Task: estimate the DFT-r2SCAN result for Zr2Ru5AlSi2 (P4/mbm).
Answer: dNN(Ru–Si) 2.33 Å, dNN(Ru–Al) 2.64 Å and dNN(Zr–Si) 2.72 Å

Q: What does DFT-r2SCAN give for Ga7 Sn1 (Fm-3m)?
A: The nearest-neighbour Ga–Ga distance is 3.01 Å and the dNN(Ga–Sn) is 3.01 Å.

Q: What does DFT-r2SCAN give for Mg1 Pt2 V1 (P4/mmm)?
A: The dNN(V–Pt) is 2.70 Å and the dNN(Mg–Pt) is 2.77 Å.

Q: What does r2SCAN+U give for Li4 Mn1 O12 Ti1 W2 (P1)?
A: The dNN(W–O) is 1.82 Å, the dNN(Ti–O) is 1.84 Å, the dNN(Mn–O) is 1.85 Å and the dNN(Li–O) is 1.98 Å.

Q: What does DFT-r2SCAN give for metavariscite AlPO4·2H2O?
A: The dNN(H–O) is 0.98 Å, the dNN(P–O) is 1.53 Å and the dNN(Al–O) is 1.86 Å.

Task: estimate the DFT-r2SCAN result for Ag1 Ca2 Ga7 (P4mm).
Answer: nearest-neighbour Ga–Ga distance 2.47 Å, dNN(Ag–Ga) 2.54 Å, dNN(Ca–Ga) 3.20 Å and dNN(Ca–Ag) 3.22 Å

Q: What does r2SCAN+rVV10 give for Au1 Se3 Sn1 Y1 (Pnma)?
A: The dNN(Au–Se) is 2.43 Å, the dNN(Sn–Se) is 2.77 Å and the dNN(Y–Se) is 2.81 Å.

Task: estimate the DFT-r2SCAN result for Cr1 N2 Sr1 (P21/c).
Answer: dNN(Cr–N) 1.79 Å and dNN(Sr–N) 2.58 Å

Q: What does r2SCAN+rVV10 give for O1 Rb6 S6 Si2 (P21/c)?
A: The dNN(Si–O) is 1.64 Å, the dNN(Si–S) is 2.12 Å and the dNN(Rb–S) is 3.22 Å.

Task: estimate the DFT-r2SCAN result for Ag1 S1 Sc1 Se2 Sr1 (Cmcm).
Answer: dNN(Ag–S) 2.49 Å, dNN(Ag–Se) 2.56 Å, dNN(Sc–S) 2.76 Å and dNN(Sr–S) 3.00 Å

Q: What does DFT-r2SCAN give for Ag1 Ga2 La1 (Pnma)?
A: The nearest-neighbour Ga–Ga distance is 2.68 Å, the dNN(Ag–Ga) is 2.76 Å and the dNN(La–Ga) is 3.11 Å.

Task: estimate the DFT-r2SCAN result for As1 La1 N1 Zn1 (R3m).
Answer: dNN(Zn–N) 1.91 Å, dNN(La–N) 2.38 Å and dNN(Zn–As) 2.53 Å

Q: What does DFT-r2SCAN give for Ca1 Ga1 La2 (Cmcm)?
A: The dNN(Ca–Ga) is 3.08 Å and the dNN(La–Ga) is 3.18 Å.

Task: estimate the DFT-r2SCAN result for Ca1 Ga2 Zn2 (I4/mmm).
Answer: nearest-neighbour Ga–Ga distance 2.48 Å, dNN(Zn–Ga) 2.54 Å and dNN(Ca–Ga) 3.21 Å

Task: estimate the DFT-r2SCAN result for Ag4Au3Ge (Immm).
Answer: dNN(Ag–Au) 2.84 Å and dNN(Ag–Ge) 2.84 Å

Task: estimate the DFT-r2SCAN result for B2 Rh5 Sc2 Ta1 (P4/mbm).
Answer: dNN(Rh–B) 2.24 Å, dNN(Ta–Rh) 2.66 Å and dNN(Sc–B) 2.69 Å

Task: estimate the r2SCAN+rVV10 result for Bi1 Cs1 Na2 (Pmmn).
Answer: dNN(Na–Bi) 3.21 Å and dNN(Cs–Na) 4.01 Å

Q: What does DFT-r2SCAN give for N8 Na4 Np3 Ta1 (R-3m)?
A: The dNN(Ta–N) is 2.15 Å, the dNN(Np–N) is 2.22 Å and the dNN(Na–N) is 2.60 Å.

Q: What does DFT-r2SCAN give for Li5 Np1 Se5 (C2/m)?
A: The dNN(Li–Se) is 2.53 Å and the dNN(Np–Se) is 2.70 Å.

Task: estimate the DFT-r2SCAN result for Hf3 Ni4 Si4 (Immm).
Answer: dNN(Ni–Si) 2.32 Å and dNN(Hf–Si) 2.69 Å

Q: What does r2SCAN+U give for La1 Mn1 O6 Sr1 Ti1 (Pc)?
A: The dNN(Mn–O) is 1.89 Å, the dNN(Ti–O) is 1.94 Å, the dNN(La–O) is 2.46 Å and the dNN(Sr–O) is 2.51 Å.

Q: What does DFT-r2SCAN give for O6 Pb2 Pu1 Rb1 (R3)?
A: The dNN(Pu–O) is 2.01 Å, the dNN(Pb–O) is 2.40 Å and the dNN(Rb–O) is 2.72 Å.

Q: What does r2SCAN+rVV10 give for RbUOCl4 (C2/m)?
A: The dNN(U–O) is 2.06 Å, the dNN(U–Cl) is 2.57 Å and the dNN(Rb–Cl) is 3.34 Å.

Task: estimate the DFT-r2SCAN result for C1 Ga2 N1 Ta4 (P-3m1).
Answer: dNN(Ta–C) 2.16 Å, dNN(Ta–N) 2.21 Å and dNN(Ta–Ga) 2.79 Å

Task: estimate the DFT-r2SCAN result for Ba1 In2 Ir2 (I4/mmm).
Answer: nearest-neighbour Ir–Ir distance 2.45 Å, dNN(Ir–In) 2.78 Å and dNN(Ba–Ir) 3.47 Å

Task: estimate the DFT-r2SCAN result for Ni1 Yb1 (Pnma).
Answer: nearest-neighbour Ni–Ni distance 2.34 Å and dNN(Yb–Ni) 2.85 Å

Q: What does DFT-r2SCAN give for Ir8 La4 P7 (P21/m)?
A: The dNN(Ir–P) is 2.33 Å and the dNN(La–P) is 2.83 Å.

Task: estimate the DFT-r2SCAN result for Cd1 In1 Zr2 (Cmmm).
Answer: dNN(Zr–Cd) 3.12 Å and dNN(Zr–In) 3.12 Å

Q: What does r2SCAN+rVV10 give for Rb2PbPdBr6 (Fm-3m)?
A: The dNN(Pd–Br) is 2.62 Å, the dNN(Pb–Br) is 2.90 Å and the dNN(Rb–Br) is 3.90 Å.

Q: What does DFT-r2SCAN give for Ca5 Mn1 Pb3 (P63/mcm)?
A: The dNN(Ca–Pb) is 3.12 Å, the dNN(Ca–Mn) is 3.31 Å and the nearest-neighbour Ca–Ca distance is 3.46 Å.

Q: What does r2SCAN+rVV10 give for C12H10Br3N2Sb (P-1)?
A: The dNN(H–C) is 1.08 Å, the dNN(N–C) is 1.34 Å, the nearest-neighbour C–C distance is 1.35 Å, the dNN(N–Sb) is 2.40 Å, the dNN(Sb–Br) is 2.60 Å and the dNN(H–Br) is 2.72 Å.

Q: What does DFT-r2SCAN give for Ga9 Pt2 Sc3 (Immm)?
A: The nearest-neighbour Ga–Ga distance is 2.42 Å, the dNN(Pt–Ga) is 2.53 Å and the dNN(Sc–Ga) is 2.95 Å.